DFT results

FeTi2Sb in P21/m by r²SCAN → magnitude of m_s(Fe) with SOC 2.31 Bohr magnetons
Os2PuSi2 in I4/mmm by r²SCAN → electron occupation of the 6d subshell per plutonium atom 2.5, Pu 6d-band center vs. E_F (occupied states) -3.48 eV, electron occupation of the 5f subshell per plutonium atom 5.3, Pu 5f-band center vs. E_F (occupied states) -0.81 eV, electron occupation of the 5d subshell per osmium atom 7.1, Os 5d-band center vs. E_F (occupied states) -2.66 eV
VRbO3 in Pbcm by r²SCAN → mean Bader basin volume V_Bader of Rb 25.1 Å3, mean Bader basin volume V_Bader of V 7.7 Å3, mean Bader basin volume V_Bader of O 17.7 Å3
GaZn12Ag3 in P4/mmm by r²SCAN → energy width ΔE of the hyperbolic window 0.00 eV, mean interband ε″ (800–2500 nm) 65